DFT results

HSE06@PBE gives Hg4GeS6 [Cc] (biaxially strained by +0.75% in the (001) plane) a computed lowest direct band-gap energy E_dir of 1.096 eV.
DFT-LDA gives HfTiO4 [Pmn21] (-3.6% biaxial strain in the (010) plane, other dimensions held) a computed lowest direct band-gap energy E_dir of 3.877 eV.
GGA-PBEsol predicts that GaAlPAs [Pmm2] has a computed lowest direct band-gap energy E_dir of 1.330 eV.
HSE06@PBE gives GeSi5N8 [I-4] a computed lowest direct band-gap energy E_dir of 5.406 eV.
HSE06 hybrid DFT predicts that hexagonal tungstic oxide [P6/mmm] (under 1.5 GPa pressure) has a computed lowest direct band-gap energy E_dir of 2.496 eV. When WO3 (P21/c) at ambient pressure is measured, the smallest direct gap is 3.5 eV (direct optical gap, photoelectrochemical).
HSE06 hybrid DFT gives Al4SbP3 [P-43m] a computed lowest direct band-gap energy E_dir of 1.203 eV.
rev-vdW-DF2 gives Sc4Se3Te3 [P2/m] a computed lowest direct band-gap energy E_dir of 0.579 eV.
GW (G₀W₀@PBEsol) predicts that AlB2N3 [P63mc] has a computed lowest direct band-gap energy E_dir of 6.699 eV.